Computed values

crystal  symmetry  functional  result
SnZnNa2O4  P2/m, monoclinic  Boltzmann equation in r2SCAN  fractional contribution of intermode tunnelling to κ_ph at T = 300 K from the phonon Boltzmann equation in r2SCAN 6.46 %; anisotropy factor κ_lat(max)/κ_lat(min) at T = 300 K from the BTE with the r2SCAN meta-GGA 1.96; r2SCAN BTE phonon thermal conductivity κ_ph in the direction of poorest heat conduction at 300 K 3.93 W/mK; mean relative phonon linewidth at 300 K (BTE, r2SCAN) 3.19 %; BTE-calculated mean phonon thermal conductivity κ_ph at 300 K using the r²SCAN functional 5.68 W/mK; average lattice thermal conductivity at 300 K for a grain size of 20 nm (r2SCAN) 3.13 W/mK
Bi2RhSr(101) surface  Immm, orthorhombic  r2SCAN+rVV10  surface formation energy 0.77 J/m^2
MgAl2GeN4  I-42m  G0W0 from r2SCAN, with spin-orbit coupling where it matters, averaged at 300 K, over all directions  G₀W₀ mean hole effective mass m_h* 1.78 m₀
Au2Ag6Pd3  P-1, triclinic  r²SCAN  modulus of rigidity (G) 38 GPa; Young's modulus (Y) 104 GPa